Computed values

Q: What does PBEsol give for ZnCdIn4Se8 [#5]?
A: The mean separation ⟨d⟩ between cadmium and its 4 closest neighbors is 2.636 Å and the mean separation ⟨d⟩ between zinc and its 4 closest neighbors is 2.469 Å.

Q: What does PBE give for ZnCd3S3Se [#38]?
A: The mean separation ⟨d⟩ between cadmium and its 4 closest neighbors is 2.578 Å.

Q: What does LDA give for Cd3Hg2S2Te3 [#8]?
A: The mean separation ⟨d⟩ between cadmium and its 4 closest neighbors is 2.679 Å.

Q: What does PBE give for ZnCd2Ga2GeO8 [#8]?
A: The mean separation ⟨d⟩ between cadmium and its 4 closest neighbors is 2.237 Å and the mean separation ⟨d⟩ between zinc and its 4 closest neighbors is 2.003 Å.

Task: estimate the PBEsol result for Mg3Cd5Hg2S2Se8 [#6].
Answer: mean separation ⟨d⟩ between cadmium and its 4 closest neighbors 2.609 Å and mean separation ⟨d⟩ between magnesium and its 4 closest neighbors 2.557 Å

Task: estimate the r2SCAN result for Zn3Cd2S4Se [#8].
Answer: mean separation ⟨d⟩ between cadmium and its 4 closest neighbors 2.550 Å and mean separation ⟨d⟩ between zinc and its 4 closest neighbors 2.373 Å